{"compound": "ordered Mg0.5Zn0.5Ni", "space_group": "Fm-3m", "system": "lattice parameters set to MgNi2Sn values", "method": "DFT-LDA", "electronic DOS in a window of about ±0.2 eV centered on the Fermi energy [states/eV per atom]": 0.631, "Fermi-surface average of v_F [10⁵ m/s]": 4.441, "C11 [GPa]": 56.27, "C12 [GPa]": 64.56, "C44 [GPa]": 55.94, "largest atomic spin magnetic moment [μ_B]": 0.000}
{"compound": "TaMoS3Se", "space_group": "P3m1", "system": "biaxial ε_∥ = +2%, (0001) plane", "method": "r²SCAN", "electronic DOS in a window of about ±0.2 eV centered on the Fermi energy [states/eV per atom]": 0.406}